compound & method & remark & result \\
\hline
single Cl atom adsorbed on the pristine β-Mo2N(001) surface & RPBE & the same calculation in r2SCAN+rVV10 missed its lab check on barriers & hopping diffusion barrier in the easiest direction 0.078 eV; hopping diffusion barrier in the second easiest direction 0.139 eV \\
single Os atom adsorbed on Os(0001) & RPBE & the same calculation in r2SCAN+rVV10 missed its lab check on barriers & hopping diffusion barrier in the easiest direction 0.761 eV \\
single copper adatom on Ru(0001) whose surface layer is a quarter Pd & r2SCAN+rVV10 & not checked against measurements; the added element's arrangement is assumed & hopping diffusion barrier in the easiest direction 0.314 eV \\
a single Pd adatom on one layer of pseudomorphic Pd on Mo(110) & RPBE & not checked against measurements; the added element's arrangement is assumed & hopping diffusion barrier in the easiest direction 0.264 eV \\
single ruthenium adatom on Ta(110) whose surface layer is a quarter Ag & r2SCAN+rVV10 & not checked against measurements; the added element's arrangement is assumed & hopping diffusion barrier in the easiest direction 1.517 eV; barrier for exchange with a surface atom 1.569 eV \\
single manganese adatom on a bare TiN(100) surface & r2SCAN+rVV10 & this method missed its lab check on barriers & hopping diffusion barrier in the easiest direction 0.265 eV \\
single indium adatom on a bare InP(110) surface & HSE06//r2SCAN+rVV10 & the same calculation in r2SCAN+rVV10 missed its lab check on barriers & hopping diffusion barrier in the easiest direction 0.179 eV; hopping diffusion barrier in the second easiest direction 0.448 eV \\
a single Rh adatom on bare TaC(100) & r2SCAN+rVV10 & this method missed its lab check on barriers & hopping diffusion barrier in the easiest direction 0.322 eV \\
isolated Co adatom on Co(0001) biaxially stretched by 1.5% & RPBE & not checked against measurements & hopping diffusion barrier in the easiest direction 0.135 eV \\
single Ir adatom on the Cu(111) surface & PBEsol & the same calculation in r2SCAN+rVV10 missed its lab check on barriers & hopping diffusion barrier in the easiest direction 0.091 eV \\
a single W adatom on Si(111), with one Cl on each top Si atom & rev-vdW-DF2 & the same calculation in r2SCAN+rVV10 missed its lab check on barriers; assumes that the spin changes freely along the path & hopping diffusion barrier in the easiest direction 1.977 eV \\
single Co adatom on the Ag(111) surface & r2SCAN+rVV10 & this method missed its lab check on barriers & hopping diffusion barrier in the easiest direction 0.056 eV \\